{"compound": "InAl2N3", "system": "(11-20) film, about 10 Å thick (on the ordered crystal's own axes), with Y for the outermost In", "method": "r²SCAN", "ionization energy [eV]": 4.07}
{"compound": "(11-20) CuPt-ordered GaInP2 surface", "system": "4.1 Å thick film", "method": "GGA-PBEsol", "ionization energy [eV]": 5.58}
{"compound": "(010) AlBN2 surface", "space_group": "Cm", "system": "5.3 Å thick film", "method": "GGA-PBE", "ionization energy [eV]": 5.02}
{"compound": "(10-10) 4H-SiC surface", "space_group": "P63mc", "system": "8.0 Å slab, dangling bonds saturated with H", "method": "PBE0@PBE", "ionization energy [eV]": 6.01}
{"compound": "Rh2O3", "space_group": "R-3c", "system": "(0001) surface, 7.0 Å film", "method": "HSE", "remark": "doubtful: the step to a band edge, which was taken from another method's bands, may not hold here", "ionization energy [eV]": 5.98}
{"compound": "2H-MoTe2", "space_group": "P63/mmc", "system": "sheet, 1 layer", "method": "rev-vdW-DF2", "ionization energy [eV]": 5.09, "lab value": "MoTe2 (P63/mmc): ionisation energy = 4.9 eV ((0001) face, photoemission)"}
{"compound": "HgSO4", "space_group": "Pmn21", "system": "sheet, 1 layer", "method": "DFT-LDA", "ionization energy [eV]": 7.71}
{"compound": "CdCl2", "system": "Sb substituting for Cd in a sheet, 8.33% Sb", "method": "GGA-PBEsol", "ionization energy [eV]": 4.41}
{"compound": "LiGaCl4", "space_group": "C2/m", "system": "sheet, 1 layer", "method": "HSE06@PBE", "ionization energy [eV]": 8.78}
{"compound": "(110) B2 RbCl surface", "system": "11.0 Å thick film", "method": "PBEsol+D3", "ionization energy [eV]": 5.12}
{"compound": "(11-20) CuPt-ordered InGaAs2 surface", "system": "4.2 Å thick film", "method": "optB88-vdW", "ionization energy [eV]": 5.31}
{"compound": "MgI2", "system": "2D sheet", "method": "GGA-PBEsol", "ionization energy [eV]": 6.38}
{"compound": "GeBiSbTe4", "space_group": "R3m", "system": "2D sheet, 1L", "method": "rev-vdW-DF2", "ionization energy [eV]": 5.21}
{"compound": "(001) monoclinic HfO2 surface", "space_group": "P21/c", "system": "5.2 Å thick film", "method": "GGA-PBE", "ionization energy [eV]": 7.08}
{"compound": "(110) tetragonal BaO2 surface", "system": "10.7 Å thick film", "method": "r²SCAN", "ionization energy [eV]": 3.34}
{"compound": "InAs", "system": "thin film exposing the (110) face, approx. thickness 9 Å, N instead of the outermost As", "method": "HSE06@PBE", "ionization energy [eV]": 5.23}